First-principles data

Al4Sb2Te3 in Imm2, (100) surface | r2SCAN+rVV10 | surface energy σ: 0.59 J m-2